Calculated properties

GGA-PBEsol gives Ge2BO3Br [P321] an orientationally averaged effective hole mass (harmonic average) of 1.169 mₑ, a Hill-averaged shear modulus GH of 21.05 GPa, a Young's modulus E in the Hill approximation of 54.72 GPa, an elastic stiffness constant C11 of 106.2 GPa and an elastic stiffness constant C12 of 60.28 GPa.
r²SCAN+D3(BJ) predicts that Li3O4Rh [Cmmm] (+2% biaxial strain parallel to (010)) has a cell volume per atom of 8.8 Å^3/atom.
HSE06 hybrid DFT predicts that BaPt2Cu3 [P6/mmm] has a formation energy from the elements of -0.34 eV/atom.
HSE06 hybrid DFT predicts that Ag2CuSi [P4/mmm] has a computed band-gap energy of 0.00 eV.
GGA-PBEsol gives LaNaSe2 [P-3m1] an orientationally averaged effective hole mass (harmonic average) of 0.589 mₑ, a Hill-averaged shear modulus GH of 16.95 GPa, a Young's modulus E in the Hill approximation of 43.48 GPa, an elastic stiffness constant C11 of 71.66 GPa and an elastic stiffness constant C12 of 27.39 GPa.
v2-sregTM predicts that Pt2Se4Te2Ti [P-3m1] (uniaxially strained by -1% along [11-20]) has a DOS within ~0.2 eV of EF of 0.352 states/eV per atom, a spin polarisation near the Fermi level of 46.10 % and a largest single-site spin moment (m_max) of 0.217 Bohr magnetons.
HSE06 hybrid DFT predicts that GeS4Sb2 [R-3m] (-2% biaxial strain parallel to (0001)) has a computed band-gap energy of 0.76 eV.
MS1 predicts that HfMo2Si6 [C222] (remark: doubtful: the average over energy may be far from the value at the Fermi level itself, and can even change the other way) has a DOS within ~0.2 eV of EF of 0.246 states/eV per atom.
DFT-LDA predicts that F6MgTl2Zn [Fm-3m] (remark: doubtful) has an orientationally averaged effective hole mass (harmonic average) of 1.518 mₑ.
GGA-PBEsol gives Br2CsI4In2Y [P1] (uniaxially strained by +1% along [001]) a lowest optical-branch frequency at the BZ center (negative for an imaginary mode) of 24.27 cm-1, a mean high-frequency relative permittivity of 4.441 and an isotropically averaged refractive index n(λ → ∞) of 2.107.
HSE06 hybrid DFT predicts that AlHfZn [I4mm] has a lowest optical-branch frequency at the BZ center (negative for an imaginary mode) of 125.1 cm-1.
PET-MAD-S 1.6 (machine-learned potential) predicts that AgCd3Ta6 [Amm2] has a formation energy from the elements of 0.15 eV/atom.
r²SCAN+D3(BJ)-ATM predicts that BiCd2O6Sc [R3] has an orientationally averaged effective hole mass (harmonic average) of 2.641 mₑ.
GGA-PBEsol gives Cs6Au4BrCl [I4/mmm] a bulk modulus of 16 GPa.
GGA-PBEsol predicts that Zn2STe [R3m] has a cell volume per atom of 23.4 Å^3/atom.
HSE06 hybrid DFT predicts that CaLa2NSb [P4/mmm] (remark: doubtful: it includes the strain energy of another functional's geometry) has a formation energy from the elements of -1.11 eV/atom.
r2SCAN meta-GGA gives GeO2SiSr6 [Imm2] (at a pressure of 1.5 GPa) a lowest optical-branch frequency at the BZ center (negative for an imaginary mode) of 10.34 cm-1.
mBEEF gives Ti6LiAs2 [P-62m] a DOS within ~0.2 eV of EF of 0.871 states/eV per atom.
PET-MAD-S 1.6 (machine-learned potential) gives Ag7In [Fm-3m] (remark: without LO-TO splitting) a top zone-centre optical mode of 160 cm-1.
r2SCAN meta-GGA gives Al5N2P3 [R3m] (remark: doubtful) a c of 44.26 angstrom.
DFT-LDA gives Cd2SeTe [P3m1] a cell volume per atom of 30.5 Å^3/atom.
HSE06 hybrid DFT predicts that AgBiIn2Sn [P3m1] has a cell volume per atom of 27.7 Å^3/atom.
r2SCAN meta-GGA gives NbPt2 [Immm] (+2% uniaxial strain along [010]) a lowest optical-branch frequency at the BZ center (negative for an imaginary mode) of 99.95 cm-1.
r2SCAN meta-GGA gives CoPdSn4 [P4/mmm] a DOS within ~0.2 eV of EF of 0.396 states/eV per atom.